DFT results

CH3 adsorbed on Si-terminated CoSi2(111) by rev-vdW-DF2 → minimum adsorbate–surface C–Si distance 1.90 Å, intra-adsorbate C–H bond length 1.10 Å